Computed values

hexagonal CoNi<sub>7</sub> in #187 by DFT-r2SCAN => net spin moment 0.88 Bohr magnetons per atom